First-principles data

[DFT (r2SCAN)] orthorhombic NiVTe₂ (Pmna): elastic shear modulus = 13 GPa, modulus of elasticity in tension = 33 GPa
[r2SCAN, from the optical spectrum] La3IrSn (Pnma): Drude plasma frequency = 2.25 eV